Relaxed structures from a DFT study of the In vacancy at the P core of the perfect 60° dislocation in InP (F-43m)

They can include metastable forms and reference structures, such as a clean host or a free molecule. Learned potentials proposed many of the starting structures, and made any amorphous part.

The defect in the dipole's cell (In287P288, charge +3), relaxed in r2SCAN:
575
Lattice="19.6787 -20.5315 -0.9592 23.5939 20.5315 0.4259 0 0 16.707" pbc="T T T"
P 25.75 -0.476 -0.333
P 16.692 -3.864 -0.057
P 23.926 -3.849 -0.078
P 12.495 -2.962 -0.139
In 19.047 -2.975 -0.112
In 26.344 -2.993 -0.062
P 21.71 -7.261 0.077
P 29.092 -7.188 0.129
In 16.922 -6.409 0.117
In 24.117 -6.409 0.065
P 31.585 -3.568 0.091
P 21.532 -17.545 0.197
In 23.981 -16.671 0.193
P 24.142 -14.105 0.205
In 19.344 -13.251 0.233
In 26.581 -13.255 0.226
P 19.382 -10.692 0.211
P 26.642 -10.672 0.176
In 21.781 -9.823 0.163
In 29.076 -9.797 0.216
In 31.523 -6.222 0.191
In 16.81 -16.699 0.255
P 16.955 -14.146 0.303
In 14.631 -9.905 0.314
P 14.584 -7.37 0.255
P 8.624 -4.045 0.31
In 34.222 -2.893 0.406
P 12.226 -10.68 0.494
In 9.606 -6.482 0.518
P 42.216 -0.474 0.573
In 37.491 0.438 0.608
P 35.021 -0.416 0.686
P 7.323 -7.46 0.83
P 38 2.963 0.758
In 33.446 4.058 0.934
In 35.841 7.32 0.867
In 5.284 -2.939 1.018
In 8.875 0.384 0.979
P 33.435 6.567 0.991
P 6.281 -0.509 1.08
In 1.409 0.443 1.094
P 31.091 3.172 1.067
In 30.987 10.571 1.117
P 9.227 2.932 1.189
In 28.637 7.302 1.177
P 28.582 9.824 1.215
In 11.786 3.652 1.312
P 11.777 6.273 1.271
P 26.287 6.392 1.308
In 14.195 7.219 1.329
P 14.211 9.828 1.259
P 21.471 9.8 1.346
In 16.649 10.674 1.327
In 23.867 10.674 1.311
P 16.736 13.257 1.326
In 26.317 14.129 1.315
In 26.432 3.85 1.363
P 19.1 6.38 1.392
In 21.507 7.24 1.375
P 23.931 13.233 1.352
In 19.184 14.095 1.366
P 19.443 16.657 1.43
P 26.509 16.685 1.406
In 21.911 17.541 1.432
P 24.086 2.941 1.477
P 16.835 2.954 1.471
In 19.251 3.822 1.486
P 14.848 -0.503 1.57
In 17.235 0.418 1.636
P 22.122 -0.471 1.724
P 29.321 -0.424 1.725
In 24.5 0.411 1.716
P 13.016 -3.972 1.829
P 20.257 -3.858 1.992
In 15.377 -2.994 1.953
In 22.646 -2.994 1.979
In 31.43 0.847 2.027
P 27.681 -3.805 2.062
In 30.129 -2.898 2.119
P 18.098 -7.278 2.212
P 25.373 -7.244 2.166
In 13.281 -6.524 2.245
In 20.483 -6.411 2.154
In 27.798 -6.38 2.199
P 17.946 -17.586 2.33
In 20.358 -16.672 2.285
P 20.525 -14.113 2.314
In 22.938 -13.239 2.287
P 22.992 -10.674 2.254
P 30.278 -10.724 2.319
In 18.19 -9.832 2.295
In 25.411 -9.816 2.251
P 32.737 -7.161 2.303
In 15.807 -13.263 2.397
P 15.813 -10.722 2.396
In 35.212 -6.388 2.452
P 35.416 -3.81 2.501
In 10.989 -9.826 2.556
P 10.892 -7.272 2.557
In 37.94 -2.992 2.562
P 38.598 -0.484 2.686
In 41.056 0.413 2.659
In 8.507 -3.081 2.815
In 34.064 0.674 2.815
In 6.204 -6.471 2.902
In 36.944 3.927 2.858
P 37.002 6.461 2.935
P 34.557 3.16 2.999
P 6.19 -3.93 3.123
In 32.257 7.34 3.107
P 9.547 -0.718 3.217
P 2.582 -0.446 3.171
In 5.093 0.425 3.167
P 5.5 2.974 3.239
In 29.912 4.025 3.171
P 32.21 9.853 3.187
In 7.986 3.791 3.272
P 8.107 6.373 3.279
P 29.863 6.535 3.25
In 10.565 7.193 3.348
In 13.007 10.749 3.332
In 27.414 10.688 3.313
P 13.13 2.876 3.444
P 15.448 6.379 3.44
In 25.094 7.254 3.4
P 17.858 9.811 3.424
P 25.04 9.804 3.394
In 20.278 10.664 3.437
P 27.422 13.229 3.395
P 27.637 2.996 3.456
In 15.558 3.803 3.533
P 22.713 6.376 3.467
In 17.874 7.239 3.473
P 20.361 13.229 3.457
In 22.775 14.106 3.452
P 23.031 16.663 3.53
In 25.446 17.593 3.527
In 13.584 0.333 3.6
P 20.492 2.952 3.592
In 22.879 3.823 3.554
P 18.485 -0.458 3.77
P 25.745 -0.48 3.836
In 20.882 0.411 3.784
In 28.07 0.486 3.773
In 18.971 -2.985 4.02
P 16.595 -3.882 4.057
P 23.921 -3.853 4.085
In 26.338 -2.996 4.11
P 21.704 -7.268 4.248
In 24.111 -6.413 4.237
In 12 -3.192 4.194
P 26.641 -10.666 4.349
In 21.777 -9.831 4.338
P 29.094 -7.188 4.306
In 16.86 -6.425 4.272
P 31.59 -3.567 4.27
P 21.525 -17.545 4.368
In 16.814 -16.706 4.427
In 23.97 -16.662 4.357
P 24.138 -14.099 4.375
In 19.346 -13.258 4.407
In 26.575 -13.246 4.387
P 19.376 -10.697 4.381
In 29.077 -9.798 4.39
P 14.489 -7.317 4.355
In 31.525 -6.221 4.368
P 11.438 -0.755 4.352
P 16.955 -14.151 4.472
In 14.595 -9.862 4.458
P 12.197 -10.661 4.624
In 34.233 -2.893 4.587
P 42.189 -0.477 4.741
In 9.766 -6.612 4.751
P 9.73 -4.111 4.766
In 37.501 0.435 4.786
P 7.376 -7.355 4.943
P 35.026 -0.414 4.863
P 38.001 2.964 4.932
In 35.836 7.336 5.022
In 33.449 4.048 5.114
In 5.287 -2.924 5.242
In 1.369 0.45 5.238
P 31.091 3.167 5.246
P 33.439 6.555 5.177
P 6.124 -0.467 5.345
In 28.647 7.325 5.35
In 30.988 10.656 5.277
In 8.653 0.403 5.356
P 9.232 2.908 5.385
P 14.208 9.833 5.44
P 28.598 9.851 5.384
In 11.8 3.642 5.504
In 26.437 3.86 5.539
P 11.775 6.268 5.46
P 26.297 6.404 5.483
In 14.192 7.226 5.51
P 21.472 9.803 5.525
In 16.647 10.678 5.507
In 23.869 10.676 5.491
P 23.929 13.234 5.537
P 16.73 13.259 5.508
In 26.311 14.138 5.5
P 19.105 6.384 5.57
In 21.511 7.243 5.554
In 19.177 14.094 5.55
P 19.422 16.656 5.616
P 26.503 16.69 5.631
In 21.879 17.54 5.625
P 24.093 2.946 5.653
P 16.844 2.958 5.65
In 19.261 3.824 5.666
P 14.868 -0.525 5.788
In 17.249 0.415 5.84
P 22.142 -0.469 5.898
P 29.315 -0.426 5.902
In 24.515 0.415 5.891
P 20.238 -3.858 6.12
In 22.634 -2.998 6.132
P 27.676 -3.807 6.234
In 15.48 -3.015 6.174
In 31.429 0.841 6.199
P 25.366 -7.245 6.34
In 20.462 -6.41 6.312
P 13.207 -4.071 6.286
In 30.124 -2.899 6.293
P 22.988 -10.682 6.432
In 25.406 -9.817 6.427
P 18.073 -7.28 6.361
In 27.794 -6.383 6.374
P 17.946 -17.583 6.512
In 20.361 -16.682 6.468
P 20.524 -14.12 6.492
In 22.939 -13.25 6.469
P 15.792 -10.713 6.535
P 30.278 -10.714 6.497
In 18.175 -9.834 6.459
P 32.738 -7.156 6.483
In 13.353 -6.589 6.505
In 15.798 -13.257 6.555
In 35.214 -6.383 6.636
P 35.425 -3.806 6.688
In 11.022 -9.922 6.764
P 10.981 -7.404 6.805
In 37.954 -2.989 6.762
In 41.07 0.413 6.85
P 38.607 -0.48 6.869
In 8.815 -3.196 7.005
In 34.064 0.671 6.993
In 36.94 3.938 7.027
In 6.269 -6.464 7.056
P 36.991 6.474 7.1
P 6.42 -3.926 7.231
P 34.558 3.157 7.181
In 4.874 0.494 7.344
In 29.91 4.025 7.345
In 32.243 7.351 7.274
P 32.201 9.866 7.341
P 2.446 -0.437 7.354
P 5.471 3.004 7.416
In 7.966 3.835 7.439
P 8.096 6.404 7.446
P 29.856 6.535 7.424
In 10.559 7.207 7.523
In 27.432 10.706 7.486
In 13.007 10.756 7.513
P 9.586 -0.769 7.619
P 27.635 2.997 7.633
P 15.445 6.377 7.619
P 22.726 6.388 7.644
In 17.875 7.239 7.649
In 25.106 7.267 7.576
P 17.857 9.811 7.603
P 25.057 9.818 7.57
In 20.278 10.664 7.616
P 20.359 13.228 7.639
P 27.473 13.248 7.558
In 22.772 14.102 7.636
P 13.123 2.859 7.651
In 15.568 3.805 7.713
In 22.893 3.836 7.731
P 23.003 16.659 7.724
In 25.405 17.583 7.728
P 20.508 2.964 7.772
P 18.544 -0.456 7.945
In 13.709 0.363 7.863
P 25.743 -0.477 8.018
In 20.925 0.427 7.962
In 28.068 0.487 7.952
P 16.718 -3.896 8.247
P 23.912 -3.85 8.249
In 19.066 -2.979 8.207
In 26.332 -2.996 8.28
P 21.689 -7.261 8.413
In 24.1 -6.41 8.409
P 31.584 -3.567 8.446
P 19.364 -10.691 8.55
P 26.637 -10.662 8.526
In 21.767 -9.824 8.509
P 29.09 -7.188 8.483
In 16.904 -6.444 8.465
In 31.521 -6.221 8.546
In 12.15 -3.435 8.494
P 21.522 -17.548 8.561
In 16.807 -16.687 8.602
In 23.968 -16.674 8.564
P 16.941 -14.129 8.645
P 24.137 -14.107 8.564
In 19.338 -13.252 8.578
In 26.57 -13.241 8.571
In 29.075 -9.798 8.571
P 14.562 -7.397 8.582
P 11.563 -0.928 8.647
In 14.626 -9.926 8.651
P 12.22 -10.699 8.847
In 34.222 -2.892 8.762
In 9.803 -6.682 8.944
P 42.19 -0.472 8.948
P 35.027 -0.415 9.041
In 37.499 0.446 8.96
P 7.396 -7.37 9.116
P 9.833 -4.185 9.072
P 37.997 2.977 9.105
In 35.841 7.308 9.218
In 5.377 -2.952 9.331
In 33.444 4.057 9.289
P 33.431 6.565 9.348
P 31.089 3.171 9.422
In 30.998 10.642 9.449
P 5.945 -0.433 9.453
In 1.368 0.447 9.483
In 8.343 0.483 9.467
P 9.17 2.924 9.537
In 28.647 7.327 9.527
P 11.762 6.27 9.633
P 14.208 9.832 9.618
P 28.603 9.853 9.561
In 11.756 3.648 9.692
In 26.439 3.863 9.717
P 19.113 6.397 9.746
P 26.298 6.407 9.662
In 14.187 7.223 9.69
In 21.521 7.252 9.731
P 21.484 9.812 9.702
In 16.648 10.678 9.687
In 23.882 10.685 9.666
P 23.957 13.242 9.71
P 16.736 13.261 9.688
In 19.184 14.099 9.735
In 26.348 14.135 9.662
P 16.858 2.968 9.83
P 24.094 2.951 9.833
In 19.274 3.84 9.842
P 19.453 16.66 9.814
P 26.578 16.687 9.781
In 21.927 17.537 9.853
P 14.995 -0.523 9.968
In 17.35 0.44 10.016
P 22.139 -0.465 10.095
P 29.318 -0.423 10.078
In 24.514 0.42 10.078
P 20.28 -3.855 10.323
In 15.625 -3.007 10.344
In 22.667 -2.991 10.321
P 27.671 -3.803 10.408
In 31.43 0.845 10.376
P 25.363 -7.24 10.512
In 20.484 -6.41 10.502
In 27.79 -6.379 10.548
P 13.426 -4.183 10.535
In 30.12 -2.897 10.468
In 20.352 -16.663 10.647
In 22.934 -13.236 10.645
P 22.983 -10.67 10.603
In 18.184 -9.841 10.647
In 25.403 -9.812 10.604
P 18.098 -7.288 10.561
P 17.938 -17.57 10.684
P 20.519 -14.105 10.666
P 30.277 -10.721 10.676
P 32.735 -7.16 10.66
In 13.403 -6.695 10.721
In 15.801 -13.254 10.752
P 15.799 -10.711 10.759
In 35.209 -6.387 10.811
P 35.41 -3.808 10.86
In 37.93 -2.985 10.927
In 11.026 -9.918 10.97
P 10.999 -7.395 11.035
P 11.483 -0.915 10.98
P 38.593 -0.476 11.046
In 41.049 0.43 11.034
In 6.287 -6.494 11.232
In 8.756 -3.156 11.157
In 34.065 0.674 11.167
In 36.944 3.93 11.213
P 36.999 6.463 11.296
P 6.412 -3.955 11.404
P 34.557 3.16 11.354
P 9.387 -0.684 11.467
In 29.912 4.032 11.523
In 32.248 7.357 11.454
P 32.206 9.875 11.526
P 2.521 -0.44 11.58
In 4.98 0.432 11.64
P 5.481 2.971 11.617
In 7.956 3.837 11.621
P 8.093 6.406 11.628
P 29.86 6.543 11.602
In 10.558 7.197 11.711
P 25.061 9.817 11.748
In 13.005 10.75 11.692
In 27.436 10.701 11.666
P 27.485 13.242 11.734
P 13.103 2.899 11.834
P 27.639 3.002 11.81
P 15.445 6.38 11.795
P 22.724 6.388 11.824
In 17.876 7.241 11.826
In 25.106 7.266 11.756
P 17.864 9.814 11.78
In 20.287 10.67 11.792
P 20.385 13.237 11.815
In 22.805 14.116 11.812
In 13.621 0.398 11.902
In 15.563 3.807 11.89
In 22.889 3.835 11.911
P 23.142 16.666 11.922
P 20.502 2.964 11.952
In 25.61 17.557 11.964
In 28.074 0.492 12.13
P 18.517 -0.457 12.166
P 25.751 -0.475 12.197
In 20.908 0.429 12.16
P 16.772 -3.9 12.448
P 23.924 -3.848 12.443
In 12.119 -3.28 12.445
In 19.109 -2.971 12.409
In 26.342 -2.993 12.465
P 21.707 -7.261 12.6
In 24.115 -6.409 12.591
P 31.581 -3.566 12.621
P 21.519 -17.532 12.733
In 23.968 -16.66 12.738
P 24.135 -14.096 12.736
P 19.376 -10.691 12.736
P 26.636 -10.66 12.703
In 21.776 -9.824 12.691
In 29.073 -9.793 12.744
P 29.088 -7.184 12.657
In 16.92 -6.448 12.658
In 31.52 -6.22 12.721
In 16.809 -16.695 12.784
P 16.952 -14.141 12.827
In 19.344 -13.251 12.762
In 26.571 -13.24 12.753
In 14.625 -9.894 12.874
P 14.561 -7.355 12.856
In 34.219 -2.89 12.94
P 12.225 -10.689 13.048
In 9.846 -6.509 13.142
P 42.188 -0.467 13.114
In 37.494 0.441 13.143
P 35.022 -0.413 13.218
P 7.443 -7.295 13.32
P 9.873 -3.956 13.279
P 37.999 2.968 13.288
In 35.846 7.314 13.406
In 33.447 4.055 13.464
P 33.438 6.563 13.522
P 31.091 3.171 13.597
In 31.026 10.703 13.63
In 5.771 -2.992 13.675
P 6.29 -0.465 13.682
In 1.364 0.465 13.656
P 9.212 2.959 13.699
In 28.662 7.347 13.705
P 28.632 9.879 13.739
In 8.799 0.427 13.754
P 11.774 6.263 13.819
P 26.311 6.419 13.839
P 14.21 9.825 13.795
In 23.884 10.687 13.843
In 26.379 14.152 13.84
In 11.77 3.636 13.929
In 26.445 3.872 13.893
P 19.099 6.375 13.923
In 14.19 7.215 13.876
In 21.507 7.243 13.908
P 21.484 9.807 13.878
In 16.648 10.674 13.863
P 16.736 13.257 13.86
P 23.982 13.25 13.885
In 19.183 14.097 13.9
P 16.819 2.946 14.009
P 24.101 2.955 14.008
In 19.246 3.813 14.022
P 19.437 16.66 13.964
P 26.843 16.684 14.039
In 21.9 17.542 13.968
P 14.744 -0.564 14.09
In 17.171 0.406 14.185
P 22.151 -0.465 14.268
P 29.318 -0.423 14.256
In 24.523 0.425 14.253
P 20.283 -3.852 14.533
In 15.602 -3.005 14.488
In 22.671 -2.991 14.513
P 27.676 -3.804 14.591
In 30.123 -2.897 14.648
In 31.427 0.847 14.557
P 25.369 -7.243 14.696
In 20.499 -6.406 14.684
In 27.795 -6.38 14.729
In 20.355 -16.666 14.828
P 20.524 -14.108 14.848
In 22.939 -13.238 14.825
P 22.99 -10.672 14.785
P 30.277 -10.711 14.848
In 18.197 -9.836 14.832
In 25.409 -9.816 14.786
P 18.117 -7.282 14.75
P 32.737 -7.157 14.833
P 13.313 -3.972 14.779
P 17.943 -17.577 14.865
In 15.809 -13.272 14.929
P 15.823 -10.734 14.935
In 13.34 -6.529 14.941
In 35.212 -6.385 14.984
P 35.417 -3.807 15.033
In 11.018 -9.865 15.146
In 37.941 -2.988 15.098
P 10.964 -7.323 15.23
P 38.599 -0.48 15.223
In 41.057 0.421 15.209
In 34.06 0.674 15.346
In 36.944 3.926 15.391
In 10.124 -2.755 15.545
P 34.556 3.16 15.531
P 37.004 6.458 15.476
In 32.254 7.361 15.623
P 2.568 -0.44 15.707
P 10.355 -0.265 15.666
In 29.914 4.034 15.698
P 32.21 9.88 15.7
In 5.059 0.438 15.751
P 5.5 2.983 15.773
In 7.987 3.826 15.803
P 8.102 6.399 15.804
P 29.864 6.545 15.78
In 27.426 10.673 15.842
P 6.685 -4.095 15.924
In 10.562 7.212 15.879
In 25.098 7.255 15.929
P 25.048 9.804 15.925
In 13.007 10.755 15.864
P 27.438 13.213 15.924
In 29.831 13.948 15.891
P 13.057 2.662 16.009
P 27.641 3.001 15.986
P 15.419 6.306 15.971
P 22.717 6.379 15.997
In 17.846 7.202 16.002
P 17.849 9.784 15.954
In 20.271 10.653 15.964
P 20.369 13.223 15.982
In 22.786 14.105 15.97
P 23.065 16.664 16.038
In 25.488 17.584 16
P 20.496 2.958 16.124
In 15.474 3.7 16.075
In 22.883 3.827 16.083
In 13.298 -0.034 16.165
P 18.483 -0.461 16.289
In 20.881 0.419 16.307
In 28.073 0.491 16.307
